compound  space group  theory  remark  enthalpy of mixing ΔH_mix from the Cm end members BiSbSeTe2 and BiSbSTe2 [meV atom⁻¹]
Bi2Sb2SeSTe4  Cm  DFT-PBE  doubtful: it includes the strain energy of another functional's geometry  -0.622